We ran rev-vdW-DF2 on CF3COOH adsorbed on bare NiAl(110) (coverage 1.08 per nm², intact) and found that its shortest O-Al bond length between adsorbate and surface is 1.82 Å.

We ran rev-vdW-DF2 on adsorbed OH on Al-terminated Al₃Ta(110) and found that its minimum adsorbate–surface O–Al distance is 1.92 Å and its O–H bond distance in the adsorbate is 0.98 Å.

When benzaldehyde adsorbed on amorphous Al2O3 with 7.2 OH per nm² (coverage 0.90 per nm², intact) is calculated with r²SCAN+rVV10 (remark: one small patch, and a learned potential made the glass; the surface is metastable, as it has a lower form), the shortest O-Al bond length between adsorbate and surface is 2.00 Å, the largest change in C-C bond length on adsorption is -0.029 Å and the largest Δr(C–O) upon adsorption is 0.029 Å.

When PO adsorbed on the Al-terminated θ-CuAl₂(001) surface is calculated with rev-vdW-DF2, the minimum adsorbate–surface O–Al distance is 1.77 Å, the minimum adsorbate–surface P–Al distance is 2.40 Å and the O–P bond distance in the adsorbate is 1.66 Å.